Simulation summary

With r2SCAN+U, we obtain for monoclinic HfV4O6 [C2] a ρ of 6.59 g/cm³ and an energy above the lowest-energy combination of other phases of 42 meV/atom.

Calculations on SiCO4 [I-4] with PBE0 yield an E_form of -1.91 eV per atom.